DFT results

reaction Ru(cymene)(chd)* → Ru(chd)* + cymene* on Ru(0001) precovered with 5.0 H per nm², 1.59 nm² cell, chd: 1,3-cyclohexadiene, cymene: p-cymene; rev-vdW-DF2 (remark: the search may have missed a lower arrangement of the layer; DFT didn't follow the whole path); Ru-C separation at the saddle point for the dissociating bond: 2.28 Å; transition-state imaginary-mode wavenumber with immobile slab atoms, sign dropped: 58 1/cm; Bader charge on the adsorbate in the transition state (net): -0.24 e; zero-point energy contribution to the forward activation barrier: -0.05 eV